First-principles data

According to r²SCAN, AlCo₄FeMnSi (space group P4/mmm) has a bulk modulus K of 221 GPa.

According to r2SCAN+rVV10, Ba₂KPCl₂ (space group P3̄m1) has a bulk modulus K of 27 GPa.